First-principles data

TiTaAl4 [Amm2] was studied in GGA-PBEsol, where its phonon-limited resistivity at 300 K equals 17 μΩ cm. Ta2WMoAs4 [Amm2, No. 38] (on the lattice of Ta2WMoP4) was studied in GGA-PBEsol, where its phonon-limited resistivity at 300 K equals 14 μΩ cm. V6WSn [Pm-3, No. 200] was studied in r2SCAN meta-GGA, where its phonon-limited resistivity at 300 K equals 70 μΩ cm. IrGaAl2 [Cmcm, No. 63] (on the lattice of CoGaAl2) was studied in GGA-PBEsol, where its phonon-limited resistivity at 300 K equals 25 μΩ cm. Within GGA-PBEsol, Ta3Ir2NiZnAl2 [Amm2, No. 38] (remark: doubtful) is found to have a phonon-limited resistivity at 300 K of 106 μΩ cm. Ti3Ta3Al2C4 [P-3m1, No. 164] was studied in GGA-PBEsol, where its phonon-limited resistivity at 300 K equals 46 μΩ cm. Within r2SCAN meta-GGA, BaAuGe [P63/mmc, No. 194] is found to have a phonon-limited resistivity at 300 K of 57 μΩ cm. Within r2SCAN meta-GGA, Zr4C3N [Cmmm, No. 65] is found to have a phonon-limited resistivity at 300 K of 15 μΩ cm. Pt2Cd [P-3m1] (on the lattice of Pt2Ag) was studied in GGA-PBEsol, where its phonon-limited resistivity at 300 K equals 5 μΩ cm. Within GGA-PBEsol, PdGaAl [F-43m, No. 216] (remark: doubtful: two programs disagree under PBEsol) is found to have a phonon-limited resistivity at 300 K of 8 μΩ cm. MoPtNi2 [I4/mmm, No. 139] was studied in GGA-PBEsol, where its phonon-limited resistivity at 300 K equals 16 μΩ cm. Hf3NbC4 [P4/mmm, No. 123] (on the lattice of Hf3ZrC4) was studied in GGA-PBEsol, where its phonon-limited resistivity at 300 K equals 23 μΩ cm. ZrTiAu [Imma, No. 74] was studied in GGA-PBEsol (remark: doubtful), where its phonon-limited resistivity at 300 K equals 102 μΩ cm. TaRhPt [Imm2] was studied in r2SCAN meta-GGA, where its phonon-limited resistivity at 300 K equals 21 μΩ cm. fluorite-type cobalt disilicide (+2% biaxial strain in the (001) plane) was studied in GGA-PBEsol, where its phonon-limited resistivity at 300 K equals 10 μΩ cm. Experimentally, unstrained CoSi2 (fluorite, Fm-3m) has a resistivity of 15 μΩ cm (298 K, approximate). Within GGA-PBEsol, TiTa2Si2 [P4/mbm, No. 127] is found to have a phonon-limited resistivity at 300 K of 26 μΩ cm. Mg4RhNi [P4/mmm] was studied in r2SCAN meta-GGA, where its phonon-limited resistivity at 300 K equals 7 μΩ cm. In3P2As [P-3m1, No. 164] was studied in GGA-PBEsol, where its phonon-limited resistivity at 300 K equals 29 μΩ cm. Sc4HfAg [P4/mmm, No. 123] was studied in r2SCAN meta-GGA, where its phonon-limited resistivity at 300 K equals 102 μΩ cm. NbIr3 [Pm-3m, No. 221] was studied in GGA-PBEsol, where its phonon-limited resistivity at 300 K equals 8 μΩ cm. Within r2SCAN meta-GGA, Co2GaGe2 [P-3m1, No. 164] is found to have a phonon-limited resistivity at 300 K of 12 μΩ cm. TiRh2Li [P4/mmm] was studied in GGA-PBEsol, where its phonon-limited resistivity at 300 K equals 6 μΩ cm. Within r2SCAN meta-GGA, Nb6RuSn [Pm-3, No. 200] is found to have a phonon-limited resistivity at 300 K of 69 μΩ cm. MoNiAl2 [Fm-3m, No. 225] was studied in r2SCAN meta-GGA, where its phonon-limited resistivity at 300 K equals 38 μΩ cm.